DFT results

As measured, unstrained Cu2HgGeS4 (high-temperature orthorhombic, Pmn21) has a band gap of 1.6 eV.
Q: What does r2SCAN give for wurtzite-stannite Cu2HgGeS4 (space group Pmn21) (+1.5% biaxial strain in the (010) plane)?
A: The calculated smallest valence-to-conduction band gap at the same k-point is 0.271 eV.